DFT results

Formula & Symmetry & Case & Theory & Remark & Formation energy E_f [eV] \\
\hline
ordered GaP₀.₂₅As₀.₇₅ & P3m1, No. 156 & V_Ga× defect (site 4 of 8), 48-atom cell, chemical potentials of the pure elements & PET-OMat-S (machine-learned potential) & - & 3.90 \\
Rh4CuZnGa2 & P4/mmm & neutral Zn-on-Rh antisite, 32-atom cell, from the pure elements & GGA-PBEsol & - & 0.37 \\
Mn₃Ta₂Ge & R-3m, No. 166 & V_Mn× defect, 24-atom cell, chemical potentials of the pure elements & r2SCAN meta-GGA & - & 2.39 \\
Cu₂CoZr & I4/mmm, No. 139 & Co_Cu× defect, 36-atom cell, chemical potentials of the pure elements & GGA-PBEsol & - & -0.03 \\
GaMnGe & I4/mmm, No. 139 & V_Ga× defect, 30-atom cell, chemical potentials of the pure elements & r2SCAN+rVV10 & doubtful: it includes the strain energy of another functional's geometry & 1.29 \\
Ti₂CuO₅ & C2/c, No. 15 & V_O× defect (2-fold site), 32-atom cell, chemical potentials of the pure elements & r2SCAN+rVV10 & doubtful: it includes the strain energy of another functional's geometry & 4.49 \\
Al3B2As5 & R3m & neutral B vacancy (site 1 of 2), 70-atom cell, from the pure elements & r2SCAN meta-GGA & doubtful: the cells may differ in a second way, such as a distortion that only some of them made, so their differences needn't come from the stated change & 1.20 \\
Ir₄La₃P₄ & Immm, No. 71 & V_La× defect (14-fold site), 33-atom cell, chemical potentials of the pure elements & TM & doubtful: it includes the strain energy of another functional's geometry & 5.38 \\